low-density a-InGaZnO4 model with ρ = 5.24 g·cm⁻³, O atom (neighbours Ga at 1.84 Å (which has 4 O), In at 2.08 Å (5 O), In at 2.18 Å (5 O)), defect-free, quenched sample 6 / r2SCAN meta-GGA (remark: not checked against measurements; a learned potential made the glass) / initial-state O 1s binding-energy shift (relative to its element's mean in the defect-free film): 0.46 eV